{"compound": "diffusion of the O interstitial or interstitialcy along the Σ5 (310)[001] symmetric tilt grain boundary in rock-salt TiN", "method": "DFT-r2SCAN", "remark": "not checked against measurements", "defect segregation energy with respect to bulk TiN (negative = bound) [eV]": -4.82}